Simulation summary

- gallium arsenide, Si interstitial defect, net charge +2 e: DFT-HSE06 (remark: from a small supercell, whose images affect the defect strongly) onsite force constant Φ_ii of the silicon atom along any direction 6.5 eV/Å²
- gallium antimonide, Si replacing Sb, net charge -1 e: DFT-PBEsol (remark: the host's gap nearly or wholly closes in this functional) onsite force constant Φ_ii of the silicon atom along any direction 10.4 eV/Å²
- C [Fd-3m], Si on C's site, neutral: DFT-r2SCAN onsite force constant Φ_ii of the silicon atom along any direction 52.1 eV/Å²
- aluminum nitride, Si interstitial defect, net charge +2 e: DFT-r2SCAN (remark: rough, as a distortion around the defect is nearly unstable) smallest eigenvalue of the on-site force-constant matrix of Si 29.6 eV/Å², on-site force constant of Si along the intermediate principal axis 29.6 eV/Å², on-site spring constant k_max of silicon in the direction of greatest stiffness 32.0 eV/Å²